First-principles data

With AM05, we obtain for LiBiBa6N2 (space group P-6m2) a formation energy of -0.68 eV per atom.

Measurements on ZrS2 (P-3m1) find a formation enthalpy of -135.3 kcal/mol (298 K). Calculations on ZrS2 (space group P63/mmc) with vdW-DF yield a formation energy of -1.65 eV per atom.